Simulation summary

Crystal	Symmetry	Method	Result
orthorhombic Ti6W3Co2Ni	Cmmm, orthorhombic	EAM (force field)	G_VRH 63.73 GPa; E_Hill 169.4 GPa; ω_max(Γ) of the simulation cell 284.6 1/cm; enthalpy of mixing ΔH_mix from the P4/mmm end members Ti2WCo and Ti2WNi 0.012 meV atom⁻¹; VRH Poisson's ratio 0.329; longitudinal sound velocity v_l (polycrystalline) 5.277 km/s
tetragonal Sc4LiAg3Se8	I-4, tetragonal	PET-OMat-S (machine-learned potential)	G_VRH 27.79 GPa; E_Hill 71.54 GPa; ω_max(Γ) of the simulation cell 349.7 1/cm; enthalpy of mixing ΔH_mix from the P-421m end members ScAgSe2 and ScLiSe2 -0.372 meV atom⁻¹; VRH Poisson's ratio 0.287; longitudinal sound velocity v_l (polycrystalline) 4.144 km/s
orthorhombic La3AlO	Cmcm, orthorhombic	SevenNet-l3i5 (machine-learned potential)	G_VRH 19.72 GPa; E_Hill 53.81 GPa; VRH Poisson's ratio 0.364; longitudinal sound velocity v_l (polycrystalline) 3.924 km/s; polycrystalline transverse sound velocity 1.813 km/s; elastic Debye temperature θ_D 206.7 K
orthorhombic CaInClBr2	Cmcm, orthorhombic	PET-OMAD-S (machine-learned potential)	G_VRH 9.76 GPa; E_Hill 25.61 GPa; VRH Poisson's ratio 0.311; longitudinal sound velocity v_l (polycrystalline) 3.023 km/s; polycrystalline transverse sound velocity 1.582 km/s; elastic Debye temperature θ_D 169.9 K
rhombohedral Cd3Zn2SeTe4	R3m, rhombohedral	PET-MAD-S 1.6 (machine-learned potential)	G_VRH 18.21 GPa; E_Hill 47.83 GPa; elastic tensor component C11 69.16 GPa; elastic tensor component C12 29.37 GPa; elastic tensor component C13 26.75 GPa; elastic tensor component C33 80.39 GPa
hexagonal Sc3RuRh2Ga3	P-62m, hexagonal	PET-OMat-S (machine-learned potential)	G_VRH 36.09 GPa; E_Hill 98.22 GPa; elastic tensor component C11 180.6 GPa; elastic tensor component C12 117.1 GPa; elastic tensor component C13 92.22 GPa; elastic tensor component C33 126.8 GPa
Ga3NPAs	Imm2	PBEsol	G_VRH 54.03 GPa; E_Hill 136.8 GPa; VRH Poisson's ratio 0.266; Vickers hardness (empirical model) 8.159 GPa; longitudinal sound velocity v_l (polycrystalline) 5.720 km/s; polycrystalline transverse sound velocity 3.228 km/s
V5Mo4Rh	P4/mmm	MACE-MPA-0 (machine-learned potential)	G_VRH 67.83 GPa; E_Hill 187.0 GPa; elastic tensor component C11 405.4 GPa; elastic tensor component C12 182.6 GPa; elastic tensor component C13 175.9 GPa; elastic tensor component C33 430.9 GPa
orthorhombic MgVO3	Cmcm, orthorhombic	PET-OMat-S+D3(BJ) (machine-learned potential)	G_VRH 31.31 GPa; E_Hill 85.99 GPa; VRH Poisson's ratio 0.373; longitudinal sound velocity v_l (polycrystalline) 7.343 km/s; polycrystalline transverse sound velocity 3.301 km/s; elastic Debye temperature θ_D 457.2 K
tetragonal CaMg2CdSe4	I4/mmm, tetragonal	r2SCAN	G_VRH 37.46 GPa; E_Hill 93.76 GPa; elastic tensor component C11 116.0 GPa; elastic tensor component C12 31.76 GPa; elastic tensor component C13 37.41 GPa; elastic tensor component C33 121.3 GPa
monoclinic Cd4SeTe2S	Pm, monoclinic	PBEsol	G_VRH 13.95 GPa; E_Hill 38.09 GPa; ω_max(Γ) of the simulation cell 252.4 1/cm; enthalpy of mixing ΔH_mix from the Amm2 end members Cd4SeTe3 and Cd4SeS3 24.63 meV atom⁻¹; VRH Poisson's ratio 0.365; longitudinal sound velocity v_l (polycrystalline) 3.426 km/s
orthorhombic SrAg2SnS4	I222, orthorhombic	PET-OMat-S+D3(BJ) (machine-learned potential)	G_VRH 15.58 GPa; E_Hill 41.86 GPa; VRH Poisson's ratio 0.344; longitudinal sound velocity v_l (polycrystalline) 3.648 km/s; polycrystalline transverse sound velocity 1.780 km/s; elastic Debye temperature θ_D 208.6 K